DFT results

formula	symmetry	case	theory	result
Cs2UO2Cl4	C2/m	-	M05	theoretical band gap 5.01 eV
YAgSeTe	R-3m	on the lattice of LaAgSeTe	DFT (PBEsol)	⟨d_NN⟩ 2.835 Å; Y-site bond length averaged over the 7 nearest neighbours 3.083 Å
ordered Mg0.8Zn0.2S	R3m	-	DFT (r2SCAN)	conduction-band effective mass 0.27 m_e
C2H7NS	Cc	-	HSE06+D3	theoretical band gap 4.89 eV
Hf3WS6Se2	C2/m	-	rev-vdW-DF2	V/N 21.4 Å3/atom
ordered In0.5Al0.5P0.25As0.75	Cmm2	biaxial ε_∥ = -1.5%, (001) plane	hybrid DFT (HSE06)	theoretical band gap 1.72 eV
ordered Ru2Si1.5Ge1.5	C222	-	hybrid DFT (HSE06)	theoretical direct gap E_g,dir 0.845 eV
Fe2CoGe	F-43m	+1% uniaxial strain parallel to [001]	DFT (PBEsol)	electronic density of states near the Fermi level (within about 0.2 eV) 0.525 states/eV per atom; ⟨v_F⟩ 3.543 10⁵ m/s; spin polarization near the Fermi level 18.13 %; max. atomic spin moment m_s 2.674 Bohr magnetons; E_strain 0.454 meV per atom; stress along the uniaxial loading direction (positive for tension) 1.119 GPa